Calculated properties

When an O atom (bonded to 1 In, 2 Ga and 1 Zn at 1.90 to 2.39 Å) in amorphous InGaZnO₄ generated with a cooling rate of 3 K/ps (defect-free, quenched sample 8) is calculated with HSE06 on r2SCAN geometries (remark: such values missed their lab check; a learned potential made the glass), the C_Q(¹⁷O) is -2.10 MHz.